When PdAgAu₆ [Amm2] is calculated with DFT (r2SCAN), the electric field gradient V_zz at Pd is 0.53 ×10²¹ V/m², the η_Q(Pd) is 0.06, the magnitude of C_Q(Pd) is 8.45 MHz and the highest zero-field quadrupole resonance frequency of the Pd nuclei is 2.53 MHz.

When Hf₆FeAl₂ [P6̄2m] is calculated with DFT (r2SCAN), the shortest Hf–Fe bond length is 2.57 Å and the shortest Hf–Al bond length is 2.92 Å.

We ran DFT (r2SCAN) on Pt2P [Cmc21] and found that its interband contribution to ε_2 at 3 eV is 16 and its interband contribution to ε_2 at 5 eV is 11.

We ran DFT (r2SCAN) on ScPd₂Au₂ [C2/m] and found that its reflectance dip wavelength is 690 nm and its reflectance at the dip is 47 %.